{"formula": "Cu2MgSnTe4", "sg": "I-42m, no. 121", "case": "temperature: 300, carriers: electrons, doping: 19", "xc": "r²SCAN", "AMSET electron mobility along the second-best axis at 300 K [cm2/V·s]": 728, "Fröhlich scattering fraction for electrons in the impurity-free crystal at 300 K [%]": 90, "intrinsic electron–polar-phonon scattering rate at 300 K [per ps]": 9.4, "electron drift mobility μ computed using AMSET at a carrier density of 10¹⁹ cm⁻³ and 300 K [cm2/V·s]": 290, "n-type electrical conductivity from AMSET at a carrier density of 10¹⁹ cm⁻³ and T = 300 K [S/cm]": 465, "AMSET power factor at 300 K and optimal electron doping along the most favourable axis [μW/(cm K²)]": 17.7}
{"formula": "SrMg4Sn2", "sg": "P42/mnm", "xc": "r2SCAN+rVV10, with independent particles", "film extinction coefficient at 193 nm": 1.81, "film n at 193 nm": 0.53}
{"formula": "SnGe2As3", "sg": "C2/m", "xc": "r2SCAN with spin-orbit coupling", "E_inv (r2SCAN, negative for inverted bands) [eV]": 0.28}
{"formula": "Heusler Co2TiSn(110)", "sg": "Fm-3m, no. 225", "xc": "r²SCAN", "surface energy per unit area [J/m²]": 2.01}
{"formula": "Sr5Cr2N7", "sg": "P-1, no. 2", "xc": "r²SCAN", "formation energy [eV atom⁻¹]": -1.09}
{"formula": "Sr2LaNbO6", "sg": "P21/c", "case": "(112) surface", "xc": "r²SCAN", "surface energy per unit area [J/m²]": 0.92}
{"formula": "Rb2TaF7", "sg": "Pmmn", "xc": "HSE06, on the structure from r2SCAN", "ion-clamped dielectric constant from the HSE06 hybrid functional": 1.98}
{"formula": "Hf3ZrO", "sg": "Cm, no. 8", "xc": "r2SCAN, intrinsic part, bands filled at 300 K", "unconventional spin Hall conductivity (r²SCAN, spin polarisation along the spin flow) [ħ/e S/cm]": 274, "spin Hall conductivity (r2SCAN) [ħ/e S/cm]": -92}